Formula, System, Theory, Remark, Result
"4H-SiC:Mg (P63mc, [Mg] = 1.3×10²¹ cm⁻³, 2.78% of C sites)", "periodic array of neutral dopants, site beside 4 Si (quasi-cubic), at the undoped r2SCAN lattice, site symmetry 1, no spin-orbit coupling", r²SCAN, "not checked against measurements; another form is close in energy, and other methods may prefer it", "calculated mean energy of the lowest impurity band in the gap above the valence band edge 1.48 eV; calculated bottom of the lowest-lying impurity band within the bandgap, relative to the VBM 1.25 eV; calculated top of the lowest impurity band in the band gap, measured from the valence band maximum 1.64 eV; occupation of the lowest impurity band in the band gap 100 %; magnesium share of the lowest impurity-derived band in the band gap 5 %; magnesium-neighbour weight of the lowest impurity band in the gap 41 %"
GaN (P63mc) with Bi on 6.25% of the N sites (2.7×10²¹ cm⁻³), "periodic array of neutral dopants, at the undoped r2SCAN lattice, no spin-orbit coupling", r²SCAN, not checked against measurements; the doped cell is a semimetal, "calculated mean energy of the lowest impurity band in the gap above the valence band edge 0.50 eV; calculated bottom of the lowest-lying impurity band within the bandgap, relative to the VBM -0.11 eV; calculated top of the lowest impurity band in the band gap, measured from the valence band maximum 0.85 eV; occupation of the lowest impurity band in the band gap 100 %; bismuth share of the lowest impurity-derived band in the band gap 33 %; bismuth-neighbour weight of the lowest impurity band in the gap 27 %"
"As-substituted GaN (P63mc, N-site dopant fraction 6.25%, dopant concentration 2.7×10²¹ cm⁻³)", "periodic neutral impurities, r2SCAN lattice of the undoped host, spin-orbit coupling neglected", LAK on r2SCAN geometries, not checked against measurements; the valence band edge is ill-defined, "calculated mean energy of the lowest impurity band in the gap above the valence band edge 0.19 eV; calculated bottom of the lowest-lying impurity band within the bandgap, relative to the VBM -0.08 eV; calculated top of the lowest impurity band in the band gap, measured from the valence band maximum 1.18 eV; occupation of the lowest impurity band in the band gap 100 %; arsenic share of the lowest impurity-derived band in the band gap 26 %; arsenic-neighbour weight of the lowest impurity band in the gap 20 %"
MgZnO2 (Pmc21) with 12.5% of the Zn sites occupied by Sn (2.6×10²¹ cm⁻³), "non-SOC calculation, ordered alloy host at its undoped r2SCAN lattice constants, periodic neutral impurity array", HSE06 on r2SCAN geometries, not checked against measurements; the host is distorted throughout the cell, "calculated mean energy of the lowest impurity band in the gap above the valence band edge 0.11 eV; calculated bottom of the lowest-lying impurity band within the bandgap, relative to the VBM 0.01 eV; calculated top of the lowest impurity band in the band gap, measured from the valence band maximum 0.16 eV; occupation of the lowest impurity band in the band gap 100 %; tin share of the lowest impurity-derived band in the band gap 5 %; tin-neighbour weight of the lowest impurity band in the gap 22 %"